[DFT (r2SCAN)] Cu4In5Sn3 in I-42m: volume = 21.2 Å³ per atom
[MACE-MPA-0 (machine-learned potential)] Ca₂SnSiO₆ in C2/m: volume = 11.2 Å³ per atom